{"compound": "4H-SiC", "system": "S_C-O_C, 4H polytype, charge +1, spin 1/2, on the hexagonal site of C and the hexagonal site of C, about C1 symmetry, nucleus: Si with 1 O at 1.81 Å and 3 C at 1.84 to 1.87 Å, with the most spin", "method": "r²SCAN on HSE06 geometries", "remark": "probably depends on the cell's size; sensitive to the k-mesh", "net spin on the atom (in its Voronoi cell) [electrons]": 0.107}
{"compound": "HfSi2", "space_group": "Cmcm", "system": "free-standing 1.48 nm diameter [100] nanowire, 39 atoms per repeat, as Hf13Si26", "method": "r²SCAN", "remark": "partly reconstructed from the ideal cut", "density of states at the Fermi level [states/(eV atom)]": 0.356}
{"compound": "antipolar orthorhombic (Pbca) HfO2 with Sc on 12.5% of the cation sites and compensating vacancies on 3.12% of the O sites", "system": "clamped to the polar phase's (001) plane at -2% biaxial strain, in its own lowest orientation, one quasi-random Hf28Sc4O62 cell", "method": "HSE06 on r²SCAN+rVV10 geometries", "remark": "not checked against measurements", "energy relative to the polar Pca21 film [meV per formula unit]": -46.7}
{"compound": "amorphous ternary oxide containing indium and zinc in a mole ratio of 5 to 1", "system": "In atom (with a share of the trapped electrons; neighbours O at 2.12, 2.14, 2.17 and 2.19 Å; nearest metal In at 3.05 Å; 2.12 Å from the defect) at an O vacancy (charge 0; the missing O was bonded to 2 In and 1 Zn; nearest metals In at 1.2 Å, In at 2.1 Å, Zn at 2.2 Å, Zn at 3.1 Å and In at 3.4 Å)", "method": "HSE06 on r²SCAN geometries", "remark": "such values missed their lab check, which had only other elements; a learned potential made the glass", "quadrupole coupling C_Q of ¹¹⁵In [MHz]": -193, "field-gradient asymmetry η": 0.55}
{"compound": "fluorine-terminated (0001) surface of α-quartz SiO2 (9.7 F atoms per nm²)", "system": "etch step (*O)2SiF2 + HF(g) + H2O(g) → (*O)SiF3 + *OH + H2O(g) (HF breaking the Si-O back bond, with H2O as the proton's relay), 1.44 nm² surface cell", "method": "RPBE//r²SCAN+rVV10", "remark": "not checked against measurements; a better way to the gas may need less; a state may be no true minimum", "desorption energy of the gaseous product [eV]": 0.20}
{"compound": "hydroxylated m-HfO2(-111) surface (OH coverage: 2.3 nm⁻² terminal, 2.3 nm⁻² bridging)", "system": "band of the symmetric C-H stretch of CH2 bonded to C and Ga (one mode per cell) at the reacting site after the step O-H* + GaEt3 → O-GaEt2* + C2H6, cell area 1.3 nm²", "method": "GGA-PBEsol", "remark": "not checked against measurements; the product may have lower forms", "infrared intensity (per cell, field normal to the surface) [km/mol]": 0.1}
{"compound": "tetragonal phase of HfO2 (space group P42/nmc) with N and F substituted on 1.56% and 1.56% of the anion sites, respectively", "system": "Hf32O62NF cell at its equilibrium lattice parameters", "method": "r²SCAN+rVV10", "mean bond length of Hf [Å]": 2.137}
{"compound": "AlH(CH3)I adsorbed on Al/Cu-terminated θ-CuAl2 (101) slab", "method": "optB88-vdW//rev-vdW-DF2", "remark": "the same calculation in rev-vdW-DF2 missed its lab check", "adsorption energy (negative if bound) [eV]": -1.63, "formation energy (against Al(s), CH4(g), HI(g) and H2(g)) [eV]": -1.72}
{"compound": "gas-phase dissociative electron attachment e⁻ + YCl3(NMe3) → YCl3⁻ + NMe3", "method": "PBE0-D3(BJ)//ωB97X-D3(BJ)", "remark": "not checked against measurements", "thermochemical threshold energy at 0 K [eV]": 0.18}
{"compound": "amorphous ternary oxide containing indium and zinc in a mole ratio of 2 to 1", "system": "In atom (bonded to 6 O; to 5 O without the defect; 2.95 Å from the defect) at an O vacancy (charge +2; the missing O was bonded to 3 In; nearest metals In at 1.9 Å, In at 2.2 Å, In at 2.5 Å, In at 3.0 Å and In at 3.2 Å)", "method": "r²SCAN", "remark": "not checked against measurements; a learned potential made the glass; without the cell's charged background, about 0.2 eV higher per unit of positive charge; with the core hole its sign may differ", "initial-state In 1s binding-energy shift (relative to its element's mean in the defect-free film) [eV]": -0.07, "initial-state In 1s binding-energy shift (relative to the same atom without the defect) [eV]": -0.10}
{"compound": "one C atom on free-standing graphene with a Stone-Wales defect", "system": "at its deepest site", "method": "r²SCAN+rVV10", "remark": "bonds of the sheet break open; new bonds form within the sheet", "distance from the sheet's mid-plane [Å]": 0.09, "Bader charge of C [e]": -0.02, "magnetic moment in the PAW sphere of C [μB]": 0.01, "shortest distance from the guest C to the sheet's C [Å]": 1.40, "largest displacement of an atom of the sheet [Å]": 1.87, "net spin moment [μB]": 0.00}
{"compound": "gas-phase ligand exchange NbH3Cp2 + SiH2Cl2 → NbH2Cp2Cl + SiH3Cl", "method": "r²SCAN-D4//ωB97X-D3(BJ)", "remark": "not checked against measurements", "reaction enthalpy at 298 K [kJ/mol]": 15.7}
{"compound": "Sb on Ir's site in amorphous Ir45Ta55", "system": "mean over sites", "method": "r²SCAN", "remark": "not checked against measurements; a learned potential made the glass; only 2 sites gave a value", "substitution energy (against bulk Sb and bulk Ir) [eV]": 1.73}
{"compound": "SiH2Cl2 adsorbed on GaAs(110), with one OH on each top Ga and one H on each top As", "system": "coverage 0.74 per nm², intact", "method": "r²SCAN+rVV10", "remark": "the surface is metastable, as it has a lower form; at best metastable, as a reacted form is lower in r2SCAN+rVV10", "net Bader charge on the adsorbate [e]": 0.00, "vacuum level shift on adsorption [eV]": 0.60}
{"compound": "ZrAl3", "space_group": "I4/mmm", "system": "(100) surface, D023 structure, 16.0 Å slab, relaxed in the 1×1 cell, cut between atomic planes 2.00 Å apart, with Zr and Al outermost on both sides", "method": "r²SCAN", "work function [eV]": 4.3, "measured": "ZrAl3 (phase not stated): work function = 3.31 eV (1400 K, approximate)"}
{"compound": "the reaction SiH3CH3* → SiH2CH3* + H* on Si-terminated NbSi2(10-12) precovered with 9.1 Cl per nm²", "system": "1.53 nm² cell", "method": "harmonic transition-state theory on optB88-vdW//rev-vdW-DF2", "remark": "the same calculation in rev-vdW-DF2 missed its lab check on clean surfaces' barriers; the surface itself rearranges; an adsorbed state may be short-lived; the layer has a lower arrangement that the search missed; the layer rearranges into a higher form than its reference, and a lower one may exist; the search may have missed a lower arrangement of the layer; may include a further rebuilding of the surface; the barrier may be far too high, as the top wasn't joined to the reactant; getting through the layer probably has a higher barrier; no saddle, as the path falls straight to the products", "log10 of the forward rate constant in s⁻¹ (200 °C)": 3.5, "log10 of the forward rate constant in s⁻¹ (300 °C)": 4.7, "log10 of the forward rate constant in s⁻¹ (400 °C)": 5.5}
{"compound": "Sn5 on S-deficient monolayer MoS2 (freestanding, one S vacancy per 16 top S sites)", "system": "unreacted on the surface", "method": "r²SCAN+rVV10", "remark": "this method missed its lab check; the flat form isn't level", "energy of the heaped or upright form less the flat-lying form [eV]": -0.72}
{"compound": "the gas-phase oxidative addition Mo(EtCp)2 + HCl → MoH(EtCp)2Cl", "method": "transition-state theory with Eckart tunneling on ωB97M-V//ωB97X-D3(BJ)", "remark": "this method missed its lab check on rates; needs a change of spin, so may be far slower; may be far slower at low pressure", "log10 of the rate constant in cm³ molecule⁻¹ s⁻¹ (100 °C, triplet path, high-pressure limit)": -14.8, "log10 of the rate constant in cm³ molecule⁻¹ s⁻¹ (200 °C, triplet path, high-pressure limit)": -14.5, "log10 of the rate constant in cm³ molecule⁻¹ s⁻¹ (300 °C, triplet path, high-pressure limit)": -14.3, "log10 of the rate constant in cm³ molecule⁻¹ s⁻¹ (400 °C, triplet path, high-pressure limit)": -14.1}
{"compound": "reaction AlH3(N(CH3)3)* → AlH2(N(CH3)3)* + H* on Ru(0001) precovered with 1.3 hfac per nm²", "system": "1.59 nm² cell, hfac: hexafluoroacetylacetonate", "method": "harmonic transition-state theory on optB88-vdW//rev-vdW-DF2", "remark": "the same calculation in rev-vdW-DF2 missed its lab check on clean surfaces' barriers; it may split as it lands; may be too fast, as any rise to the separated fragments isn't counted", "log10 of the forward rate constant in s⁻¹ (200 °C)": 12.8, "log10 of the forward rate constant in s⁻¹ (300 °C)": 12.9, "log10 of the forward rate constant in s⁻¹ (400 °C)": 13.0}
{"compound": "reaction Ni(EtCp)2* → Ni(cyclo[C(CHCH3)CHCHCHCH])(EtCp)* + H* on Ni/Si-terminated NiSi(111) precovered with 2.6 N(CH3)2 per nm²", "system": "surface cell area 1.54 nm²", "method": "rev-vdW-DF2", "remark": "this method missed its lab check on clean surfaces' barriers; any barrier to entering the layer is left out", "energy of the transition state relative to the gas-phase reactant [eV]": -0.52}
{"compound": "GaN(10-10)-supported Al_5 cluster (bare support)", "system": "best structure from the search, no reaction with the substrate", "method": "GGA-PBEsol", "remark": "the same calculation in r2SCAN+rVV10 missed its lab check; the intact adatom is only metastable", "binding energy per atom against isolated adatoms (positive if bound) [eV]": 0.75, "energy to detach one atom as an isolated adatom [eV]": 1.01}
{"compound": "an extra Ru atom in amorphous HfO2", "system": "mean over cells' lowest sites", "method": "HSE06 on r²SCAN geometries", "remark": "not checked against measurements; a learned potential made the glass", "transition level above valence band (+2/0) [eV]": 3.27}
{"compound": "the aqueous cleavage of the Si-Si bond of Si(OH)2-Si on an edge of a ten-atom cage cut from silicon and capped with H, as on a (100) face (a cluster model of silicon) by OH⁻ with N(CH3)4⁺", "system": "3 further explicit waters, etchant at 1 mol/L, its parts already together, associative path", "method": "PBE0-D3(BJ)/SMD//B3LYP-D4", "remark": "this method missed its lab check", "Gibbs energy barrier at 25 °C (largest rise from the reactants or any minimum reached first) [kJ/mol]": 61.9, "log10 of the Eyring rate per bond in s⁻¹ (25 °C, 1 mol/L of preassociated etchant)": 2.0}
{"compound": "CoCp2 adsorbed on bare In0.5Ga0.5As(110)", "system": "non-dissociative adsorption, θ = 0.69 nm⁻²", "method": "r²SCAN+rVV10", "remark": "the alloy is an ordered stand-in", "net Bader charge on the adsorbate [e]": 0.14, "vacuum level shift on adsorption [eV]": -0.95, "magnitude of the adsorbate's Hirshfeld spin moment [μB]": 0.86}